Ni$_{3}$Ru$_{7}$ (Amm2), (100) plane strained biaxially by -0.8%
functional: GGA-PBEsol
density of states N(E) averaged over approximately E$_{F}$ ± 0.2 eV: 1.131 states/eV per atom

Au$_{3}$CuSn$_{4}$ (P2/m), [001] axis strained uniaxially by -3%
functional: r²SCAN
density of states N(E) averaged over approximately E$_{F}$ ± 0.2 eV: 0.314 states/eV per atom
total energy per atom referenced to zero strain: 3.525 meV atom⁻¹
axial stress under uniaxial loading (tensile positive): -1.825 GPa